Compound & Space group & Case & Theory & Remark & Energy of the overall reaction per atom removed [eV] \\
\hline
Al$_2$O$_3$ (bulk) & R-3c & etch reaction 1/2 Al2O3(s) + 3 HCl(g) + PMe3(g) → AlCl3(PMe3)(g) + 1.5 H2O(g) & RPBE//r2SCAN+rVV10 & only r2SCAN+rVV10 has a lab check's verdict & -0.78 \\
α-AlF3(01-12) at its fivefold site & - & reaction Al* + 3 F* + 2 SiH4(g) → Al vacancy + AlH2F(g) + 2 SiH3F(g) at a top Al atom (originally bonded to 5 F), 1.92 nm² cell & rev-vdW-DF2//r2SCAN+rVV10 & r2SCAN+rVV10 missed its lab check on which materials etch & 5.84 \\
HfF$_4$ (bulk) & C2/c & etch reaction HfF4(s) + 2 H2(g) → HfH2F2(g) + 2 HF(g) & HSE06-D3(BJ)//r2SCAN+rVV10 & only r2SCAN+rVV10 has a lab check's verdict & 6.48 \\